Simulation summary

ωB97X-D3(BJ) run on gaseous IO⁺, triplet, cation of: iodine monoxide finished: distance between O and I = 1.781 Å
harmonic transition-state theory on optB88-vdW//rev-vdW-DF2 run on dissociation of adsorbed CHC into adsorbed C2 and H on the Co/Si-terminated CoSi(100) surface (remark: the same calculation in rev-vdW-DF2 missed its lab check on barriers) finished: log10(kf/s⁻¹) at 200 °C = 3.5, log10(kf/s⁻¹) at 300 °C = 5.1, log10(kf/s⁻¹) at 400 °C = 6.3, log10(k_rev/s⁻¹) at 300 °C, per site at unit coverages = 9.8
PBE0-D3(BJ)//ωB97X-D3(BJ) run on gas-phase dissociative ionization e⁻ + AlCl(NMe2)2 → AlCl(NMe2)⁺ + NMe2 + 2 e⁻ (remark: not checked against measurements) finished: 0 K thermochemical threshold energy = 10.86 eV
rev-vdW-DF2 run on Ti(CH3C(CH2)CH3)CpCl2 adsorbed on Al-terminated γ-TiAl(110) finished: shortest C–Al bond length between adsorbate and surface = 2.11 Å, shortest Cl–Al bond length between adsorbate and surface = 2.38 Å, longest Ti–C bond in the adsorbed species = 2.40 Å, maximum C-C bond length within the adsorbate = 1.52 Å, longest Ti–Cl bond in the adsorbed species = 2.54 Å